{"compound": "MgInGa", "space_group": "Amm2", "method": "r2SCAN", "reflectance (450 nm) [%]": 85, "reflectance (550 nm) [%]": 85, "reflectance (633 nm) [%]": 87, "reflectance (650 nm) [%]": 87}
{"compound": "Ca5Au2Ge2", "space_group": "Cmce", "method": "r2SCAN", "reflectance (450 nm) [%]": 48, "reflectance (550 nm) [%]": 36, "reflectance (633 nm) [%]": 38, "reflectance (650 nm) [%]": 38}
{"compound": "YZr4Ru5", "space_group": "P4/mmm", "method": "r2SCAN", "reflectance (450 nm) [%]": 46, "reflectance (550 nm) [%]": 47, "reflectance (633 nm) [%]": 54, "reflectance (650 nm) [%]": 55}
{"compound": "Nb2Ga5", "space_group": "P4/mbm", "method": "r2SCAN", "reflectance (450 nm) [%]": 51, "reflectance (550 nm) [%]": 53, "reflectance (633 nm) [%]": 56, "reflectance (650 nm) [%]": 56}
{"compound": "ordered SrGa0.25Al0.75", "space_group": "Pmm2", "method": "r2SCAN", "reflectance (450 nm) [%]": 42, "reflectance (550 nm) [%]": 45, "reflectance (633 nm) [%]": 46, "reflectance (650 nm) [%]": 46}
{"compound": "CaMg9Zn2", "space_group": "I41/amd", "method": "r2SCAN", "reflectance (450 nm) [%]": 82, "reflectance (550 nm) [%]": 81, "reflectance (633 nm) [%]": 80, "reflectance (650 nm) [%]": 81}
{"compound": "InTaSe2", "space_group": "P-6m2", "method": "r2SCAN", "reflectance (450 nm) [%]": 33, "reflectance (550 nm) [%]": 36, "reflectance (633 nm) [%]": 42, "reflectance (650 nm) [%]": 43}
{"compound": "Sc2Mg2Ir4B", "space_group": "I4/mmm", "method": "r2SCAN", "reflectance (450 nm) [%]": 46, "reflectance (550 nm) [%]": 53, "reflectance (633 nm) [%]": 60, "reflectance (650 nm) [%]": 59}
{"compound": "2H-NbS2", "method": "r2SCAN+rVV10", "reflectance (450 nm) [%]": 18, "reflectance (550 nm) [%]": 29, "reflectance (633 nm) [%]": 45, "reflectance (650 nm) [%]": 46}
{"compound": "simple cubic Po", "method": "r2SCAN+rVV10", "reflectance (450 nm) [%]": 98, "reflectance (550 nm) [%]": 98, "reflectance (633 nm) [%]": 98, "reflectance (650 nm) [%]": 98}
{"compound": "NiPdZn2", "space_group": "Fm-3m", "method": "r2SCAN", "reflectance (450 nm) [%]": 55, "reflectance (550 nm) [%]": 56, "reflectance (633 nm) [%]": 49, "reflectance (650 nm) [%]": 51}
{"compound": "Sc2MoInC", "space_group": "P4/mmm", "method": "r2SCAN", "reflectance (450 nm) [%]": 44, "reflectance (550 nm) [%]": 46, "reflectance (633 nm) [%]": 55, "reflectance (650 nm) [%]": 57}
{"compound": "YAg2SnS4", "space_group": "P2/m", "method": "r2SCAN", "reflectance (450 nm) [%]": 26, "reflectance (550 nm) [%]": 29, "reflectance (633 nm) [%]": 33, "reflectance (650 nm) [%]": 32}
{"compound": "BaZn2Si2", "space_group": "I4/mmm", "method": "r2SCAN", "reflectance (450 nm) [%]": 53, "reflectance (550 nm) [%]": 51, "reflectance (633 nm) [%]": 50, "reflectance (650 nm) [%]": 50}
{"compound": "La2PtTe", "space_group": "P63/mmc", "method": "r2SCAN+rVV10", "reflectance (450 nm) [%]": 33, "reflectance (550 nm) [%]": 24, "reflectance (633 nm) [%]": 29, "reflectance (650 nm) [%]": 29}
{"compound": "ThAg2", "space_group": "P6/mmm", "method": "r2SCAN", "reflectance (450 nm) [%]": 53, "reflectance (550 nm) [%]": 67, "reflectance (633 nm) [%]": 69, "reflectance (650 nm) [%]": 70}